Simulation summary

compound & space group & system & theory & result & experiment \\
\hline
Pb8Se7Te & C2/m & -1% biaxial strain in the (100) plane & MACE-MPA-0 (machine-learned potential) & energy relative to the unstrained cell 1.140 meV/atom; mean in-plane stress, positive in tension -0.593 GPa & - \\
RuCoNi2Si8 & P2/m & -1.2% biaxial strain in the (001) plane & DFT-PBE & lattice constant a 6.671 Å; lattice constant b 3.782 Å; lattice constant c 6.827 Å; density 5.142 g/cm³; mean distance to the nearest neighbour 2.328 Å; shortest distance from Ni to its first shell of neighbours 2.338 Å & - \\
cubic cesium cadmium tribromide & - & - & DFT-PBEsol & shear modulus (Hill average) 13.47 GPa; Young's modulus (Hill average) 35.07 GPa; elastic constant C11 53.97 GPa; elastic constant C12 17.18 GPa; elastic constant C44 10.92 GPa & CsCdBr3 (hexagonal, P63/mmc): shear modulus = 7.7 GPa (G66 component) \\
InBP$_{2}$ & P3m1 & - & DFT-PBE & density 4.237 g/cm³; mean distance to the nearest neighbour 2.142 Å; lattice constant a 3.653 Å; lattice constant c 6.360 Å; mean distance from the In site to its 4 nearest neighbours 2.476 Å & - \\